{"compound": "La atom occupying an Ta site in amorphous Cu₅₀Ta₅₀", "system": "averaged over the different sites", "method": "r2SCAN", "remark": "a learned potential made the glass", "QB(La) [e]": 0.81, "V_Bader(La) [Å3]": 19.5, "local magnetic moment of La [μ_B]": 0, "distance between La and the closest atom [angstrom]": 2.67}
{"compound": "bare IrO₂(110) surface", "system": "etch step CCl4(g) → CCl3 (on 1 Ir) + Cl (on 1 Ir), where the CCl3 is held only through its Cl, with no bond from its C to the surface (CCl4 breaking its C-Cl bond), 1.20 nm^2 surface supercell", "method": "rev-vdW-DF2//r²SCAN+rVV10", "remark": "not checked against measurements", "activation barrier relative to the adsorbed state [eV]": 0.17, "saddle-point energy relative to the separated reactants [eV]": -1.46, "overall activation energy, taken as the largest climb from any state to a later one [eV]": 0.21}
{"compound": "acetic acid-assisted hydrolysis of the Si-N bond of Si(NHSiH₃)₂F-NHSiH₃ (a cluster model of silicon nitride) in aqueous solution", "system": "explicit solvation by 3 further H2O, 1 mol dm⁻³ etchant, by an associative mechanism", "method": "ωB97M-V/C-PCM//B3LYP-D4", "remark": "this method missed its lab check; the change with temperature is unreliable; ωB97M-V's Si-N barriers are far below those from measured etch rates", "log10 k (Eyring, per bond, k in s⁻¹, 80 °C, 1 M etchant)": 3.1}
{"compound": "Sn-O scission by H₃PO₄(aq) in Sn(CH₃)(OH)₂-OSn(OH)₂CH₃ (Sn-oxo resist cluster model)", "system": "pathway with the entering group first bound to the metal, at 1 M etchant with 3 more explicit waters", "method": "LC-ωPBE-D3(BJ)/SMD//B3LYP-D4", "remark": "this method missed its lab check; includes the metal's uptake of water; the metal may hold too few waters; forms with a further bridge, which can be much lower, were left out", "ΔG of the reactant complex vs. separated reactants (25 °C) [kJ/mol]": -45.8, "Gibbs free energy change from the separated reactants to the bond-intact intermediate bearing a new non-water ligand on the metal center at 25 °C [kJ/mol]": -49.9, "G_rel of the product complex (25 °C, reference: infinitely separated reactants) [kJ/mol]": -40.6}
{"compound": "clean Mo(110) surface", "system": "band of the rock of CH3 bonded to two Mo and Pt (2 modes per cell) at the reacting site after the step Pt(MeCp)Me3 → Pt(MeCp)Me2* + Me*, supercell cross-section 1.1 nm²", "method": "rev-vdW-DF2", "remark": "not checked against measurements; other bonds also changed, which the equation doesn't show; the product may have lower forms", "IR intensity per cell from the dynamic dipole normal to the surface [km/mol]": 0.2}
{"compound": "Si(100)-(2×1):H,OH with one of each on every dimer and all OH along the same edge of the row", "system": "N atom (in a molecule with no bond to the surface; bonded to 3 C; accepting an H bond from O) of intact adsorbed NMe3, areal coverage of 0.85 per square nanometer", "method": "r²SCAN ΔSCF on r²SCAN+rVV10 geometries", "remark": "not checked against measurements; the surface is metastable, as it has a lower form", "core-level N 1s binding-energy shift (relative to N bonded to 3 C in gaseous NMe3) [eV]": -0.22, "initial-state part of the N 1s shift (relative to N bonded to 3 C in gaseous NMe3) [eV]": 1.22, "final-state (screening) part of the N 1s shift (relative to N bonded to 3 C in gaseous NMe3) [eV]": -1.44}
{"compound": "bare rutile SnO2(110)", "system": "ordered monolayer of the phosphonic acid C12H24F3O3P (R-PO(OH)2 → RPO3H* + H*, R = 12,12,12-trifluorododecyl, H* on a surface anion), 3.11 molecules per nm², 2 per cell", "method": "rev-vdW-DF2", "remark": "sensitive to the slab's thickness; a proton has passed between the heads, so the equation gives their average form", "n(gauche) for the tail bonds [per cell]": 0, "number of adsorbate–surface bonds averaged over the molecules [per molecule]": 1.5, "average O–Sn bond length (molecule–surface) [angstrom]": 2.10}
{"compound": "amorphous indium gallium zinc oxide with an atomic ratio of In:Ga:Zn = 1:2:1", "system": "O atom (neighbours Ga at 1.77 Å (which has 3 O), Zn at 1.98 Å (4 O), In at 2.10 Å (5 O); 3.03 Å from the defect) at an O vacancy (charge 0; the missing O was bonded to 1 In and 2 Ga; nearest metals Ga at 1.6 Å, In at 1.9 Å, Ga at 2.4 Å, Zn at 2.8 Å and In at 3.6 Å)", "method": "r²SCAN with a full core hole", "remark": "such values missed their lab check; a learned potential made the glass", "O K-edge NEXAFS onset shift referenced to the same atom without the defect [eV]": -0.09, "centre-of-gravity shift of the O K-edge absorption spectrum with respect to the same atom in the defect-free cell [eV]": 0.10}
{"compound": "quartz (SiO₂)", "space_group": "No. 154", "system": "substitutional germanium impurity at the silicon site adjacent to the copper interstitial, net charge +1 e", "method": "r2SCAN", "atoms-in-molecules (AIM) charge of one oxygen atom 3.2 Å from the defect's center [e]": -1.58, "atoms-in-molecules (AIM) charge of one oxygen atom 3.3 Å from the defect's center [e]": -1.63, "atoms-in-molecules (AIM) charge of one oxygen atom 3.4 Å from the defect's center [e]": -1.63, "atoms-in-molecules (AIM) charge of one silicon atom 3.4 Å from the defect's center [e]": 3.25, "atoms-in-molecules (AIM) charge of one oxygen atom 3.6 Å from the defect's center [e]": -1.63, "atoms-in-molecules (AIM) charge of one silicon atom 3.9 Å from the defect's center [e]": 3.26}
{"compound": "NaCl", "space_group": "No. 225", "system": "fully relaxed (111)[11-2] shear deformation", "method": "r2SCAN", "remark": "past the first instability in r2SCAN", "strain along the plane normal under 28% shear [%]": 7.2, "strain along the plane normal under 31.5% shear [%]": 8.7, "strain along the plane normal under 35% shear [%]": 10.2, "strain along the plane normal under 38.5% shear [%]": 11.8, "strain along the plane normal under 42% shear [%]": 13.5, "strain along the plane normal under 45.5% shear [%]": 15.3}
{"compound": "beta-Si3N4", "space_group": "P63/m", "system": "C on Si's site next to Hf on Si's site, charge +1, spin 1/2, about C1 symmetry, nucleus: Si with 4 N at 1.73 to 1.74 Å, 1.73 Å from the atom with the most spin", "method": "PBEsol on HSE06 geometries", "remark": "the isotropic part lacks core polarization", "²⁹Si isotropic hyperfine coupling constant [MHz]": 22.7, "axial component b of the ²⁹Si hyperfine tensor (A∥ = a + 2b) [MHz]": 0.74}
{"compound": "beta-Ga₂O₃", "space_group": "No. 12", "system": "substitutional carbon impurity at the oxygen site adjacent to a substitutional hafnium impurity at the gallium site, most favourable atomic arrangement for each defect charge", "method": "HSE06", "remark": "not checked against measurements", "relaxation volume in charge state -1 with the Fermi level at the valence band maximum [Å3]": 17.5, "charge-state -1 relaxation volume, Fermi level pinned to the conduction band edge [Å3]": 10.1, "sensitivity of the defect formation energy to biaxial tensile strain in the (001) plane, charge state -1, electron chemical potential at the VBM [meV/%]": -294, "linear coefficient of E_f(ε) for uniaxial stress in the [100] direction, ε > 0 in tension, charge state -1, εF at the VBM [meV/%]": -73}
{"compound": "CoSi₂", "space_group": "No. 225", "system": "iridium diffusing by the vacancy mechanism, replacing cobalt, with a cobalt-site vacancy as its partner", "method": "optB86b-vdW on r²SCAN geometries", "remark": "not checked against measurements; an upper bound; activation energies built on it missed their lab check", "Em (3D) [eV]": 2.29, "energy of the highest solute–vacancy exchange transition state above the lowest-energy solute–vacancy pair [eV]": 1.72}
{"compound": "AlClI* → AlI* + Cl* on the Al-terminated D0₂₃ ZrAl₃(110) surface", "method": "harmonic transition-state theory on rev-vdW-DF2", "remark": "this method missed its lab check on barriers", "log₁₀ of the forward rate constant kf (s⁻¹) at 200 °C": 9.1, "log₁₀ of the forward rate constant kf (s⁻¹) at 300 °C": 9.7, "log₁₀ of the forward rate constant kf (s⁻¹) at 400 °C": 10.1, "log10 kb (s⁻¹ per site, unit coverages) at 300 °C": 11.0}
{"compound": "Ge-Ge bond cleavage in Ge(OH)F₂-GeH₃ (a cluster model of germanium) by OH⁻ in aqueous solution", "system": "explicit solvation by 3 further H2O, 1 mol dm⁻³ etchant, by an associative mechanism", "method": "ωB97M-V/SMD//B3LYP-D4", "remark": "this method missed its lab check", "G_rel of the product complex (25 °C, reference: infinitely separated reactants) [kJ/mol]": -63.0}
{"compound": "Ta(NtBu)(NEt2)3 adsorbed on hydroxylated bixbyite In2O3(111), with 3.4 bridging OH per nm²", "system": "coverage 0.56 per nm², intact", "method": "r²SCAN+rVV10", "shortest donor-H-to-acceptor distance in O-H···N hydrogen bonds from the surface [angstrom]": 2.14, "largest Ta-N bond length change upon adsorption [angstrom]": 0.019}